When a strontium-site vacancy (V_Sr) in SrCuSeF (P4/nmm) (in the growth that favours it most) is calculated with r2SCAN with HSE06 band edges (remark: further charges may be stable), the formation energy with Fermi level in mid gap is -0.02 eV.